Calculated properties

ordered Ag2Al0.5Ga0.5BS4 (No. 5) | PET-OMAD-S (machine-learned potential) | shear modulus (Hill average) 21.33 GPa | Young's modulus (Hill average) 58.94 GPa | highest zone-centre vibration of the computed cell 632.7 cm⁻¹ | energy of mixing from Ag2GaBS4 and Ag2AlBS4 in the I-4 structure -0.069 meV/atom | Poisson's ratio (Hill average) 0.382 | longitudinal speed of sound in a polycrystal 4.927 km/s